Simulation summary

With rev-vdW-DF2, we obtain for the band of the O-H stretch of OH bonded to B (one mode per cell) at the reacting site before the step B-O-H* + HfCl4 → B-O-HfCl3* + HCl (earlier: BCl3 binds at O-H and loses Cl as HCl, then H2O replaces the grafted group's Cl with OH, releasing HCl (twice)) on α-cristobalite SiO2(101) surface with 4.9 single silanol groups per nm² (supercell cross-section 1.6 nm²) (remark: such values missed their lab check in r2SCAN+rVV10) a harmonic wavenumber of 3684 cm-1.